Simulation summary

compound; system; method; remark; result
the reaction RuCp2* + O* → Ru(Cp)* + cyclo[CH(O)CHCHCHCH]* on Ru(0001); -; r2SCAN+rVV10//rev-vdW-DF2; this method puts whole depositions too far uphill; ΔE of reaction with adsorbates at infinite separation -0.81 eV
the reaction PH3* → PH2* + H* on Si-terminated MnP-type RhSi(011) (axes b < a < c); -; rev-vdW-DF2; not checked against measurements; ΔE of reaction with adsorbates at infinite separation -0.31 eV
AlBr_ads + H_ads → Al_ads + HBr_ads on the (321) surface of molybdenum; -; optB88-vdW//rev-vdW-DF2; this method puts whole depositions too far uphill; ΔE of reaction with adsorbates at infinite separation 2.32 eV
Cu₂O(100) surface bearing 5.6 bridging OH groups per nm², representing the native oxide of copper; "reaction [C5H7O2]* + MoCl5 → Cl* + [C5H7O2]MoCl4* at a full inhibitor layer of acetylacetone (enol) (bound by Hacac + OH* → C5H7O2* + H2O; 2.8 per nm²), less one molecule per cell,, 1.43 nm² cell"; HSE06-D3(BJ)//r2SCAN+rVV10; "not checked against measurements; its electronic state is in doubt; other bonds change too"; reaction energy from the separated reactants to the adsorbed products -0.72 eV